DFT results

## pristine tantalum (110) substrate, surface Ta atom (bonded to H and 10 Ta, and to Si of the adsorbate; 0.1 Å above the adsorbate-free surface's top heavy atom; one of 2 alike) beside the adsorbed product of the step SiH2Cl2 → SiH2Cl* + Cl*, θ = 0.81 nm⁻²
r²SCAN+rVV10 results
remark: the product may have lower forms
internuclear distance of the tantalum-hydrogen bond: 1.92 Å
shortest Ta-Ta bond distance: 2.78 Å
maximum Ta–Ta bond length: 3.37 Å
r(Ta_surf–Si_ads): 2.57 Å